Calculated properties

| Crystal | Case | Functional | Remark | Result |
|---|---|---|---|---|
| silicon at the Σ7 twist grain boundary on the (0001) plane of hcp ruthenium | solute coverage 0.75 atoms/nm² | DFT (PBEsol) | the same calculation in r2SCAN missed its lab check | segregation energy from its most stable site in bulk Ru (negative if bound) (most stable site) -0.64 eV |
| perovskite SrHfO3 with 1 Al substituting for Hf and 1 H interstitial per 8 formula units | lowest-energy config. found, stress = 0, SG P1, pseudocubic a ≤ b ≤ c, single domain, 0 K, const. strain | DFT (PBEsol) | the same calculation in r2SCAN+rVV10 missed its lab check; the cell is polar, so this may be a frozen ferroelectric's response | lowest principal static permittivity 24.9; middle principal static permittivity 26.9; highest principal static permittivity 45.1 |